Compound  Symmetry  Case  Functional  Result
Ir2Rh4Al3Cd3  Pmmm  -  GGA-PBEsol  lowest optical phonon frequency at Γ (imaginary shown as negative) 87.01 cm⁻¹
C22H18Cl2N2Pd  P-1, no. 2  pressure: 2 GPa  rVV10  lowest optical phonon frequency at Γ (imaginary shown as negative) 60.98 cm⁻¹
ordered HgSe0.375Te0.625  P3m1, no. 156  -  Stillinger-Weber (force field)  lowest optical phonon frequency at Γ (imaginary shown as negative) 14.63 cm⁻¹
Y3As2  R-3m, no. 166  -  GGA-PBEsol  lowest optical phonon frequency at Γ (imaginary shown as negative) 79.10 cm⁻¹
Au2AgSb  P4/mmm, no. 123  -  GGA-PBEsol  lowest optical phonon frequency at Γ (imaginary shown as negative) 53.32 cm⁻¹
K2TeCl4I2  I4/m, no. 87  -  r²SCAN  lowest optical phonon frequency at Γ (imaginary shown as negative) 29.60 cm⁻¹
CS2  Pnma  at 2 GPa  r2SCAN+D3(BJ)  lowest optical phonon frequency at Γ (imaginary shown as negative) 34.03 cm⁻¹
Ge3SeTe2  I4/mmm  -  SevenNet-0 (machine-learned potential)  lowest optical phonon frequency at Γ (imaginary shown as negative) -114.4 cm⁻¹
In5MnPt6  Immm, no. 71  -  GGA-PBEsol  lowest optical phonon frequency at Γ (imaginary shown as negative) 21.52 cm⁻¹
Ni2Co4Al3  P-3m1  -  SevenNet-l3i5 (machine-learned potential)  lowest optical phonon frequency at Γ (imaginary shown as negative) 28.93 cm⁻¹
C2H2N6O4  P21/c, no. 14  pressure: 1.5 GPa  r2SCAN+D3(BJ)  lowest optical phonon frequency at Γ (imaginary shown as negative) 46.54 cm⁻¹
Ca3Ni8In  R3m, no. 160  -  PET-OMat-S (machine-learned potential)  lowest optical phonon frequency at Γ (imaginary shown as negative) 85.94 cm⁻¹
NaScS2  R-3m, no. 166  +3% [11-20] uniaxial strain, lateral dimensions fixed  GGA-PBEsol  lowest optical phonon frequency at Γ (imaginary shown as negative) 129.6 cm⁻¹; average electronic part of the relative permittivity 6.187; zero-frequency electronic refractive index (directional average) 2.487
CoAg5  P4/mmm, no. 123  -  MACE-MPA-0 (machine-learned potential)  lowest optical phonon frequency at Γ (imaginary shown as negative) 51.22 cm⁻¹
ordered Hg0.25Zn0.75Se0.125S0.125Te0.75  Cm, no. 8  -  Stillinger-Weber (force field)  lowest optical phonon frequency at Γ (imaginary shown as negative) 36.99 cm⁻¹
CClN  Pmmn, no. 59  pressure: 3 GPa  r2SCAN+D3(BJ)  lowest optical phonon frequency at Γ (imaginary shown as negative) 93.19 cm⁻¹